Calculated properties

| Formula | Symmetry | System | Method | Remark | Result |
|---|---|---|---|---|---|
| Ga4PNSb2 | Amm2 | - | DFT-PBEsol | - | electronic density of states near the Fermi level (within about 0.2 eV) 0.323 states/eV per atom |
| ZnAl2SeTe3 | P1 | -1.5% [001] uniaxial strain | DFT-PBEsol | without LO-TO splitting | highest-frequency Γ mode without LO–TO splitting 345 cm^-1 |
| wolframite-type nickel molybdate | P2/c | (001) in-plane biaxial strain of -1% | PBEsol+DMFT | not the ground state | largest paramagnetic-state d-shell local moment at long times 1.829 Bohr magnetons; largest instantaneous d-electron local moment 1.881 Bohr magnetons |
| TaPtIn | F-43m | - | DFT-PBEsol | - | calculated min. direct gap 1.020 eV |